First-principles data

YMg2Si2 [P4/mmm] | LDA | density: 3.36 g/cm³ | states at Fermi level: 0.31 per eV per atom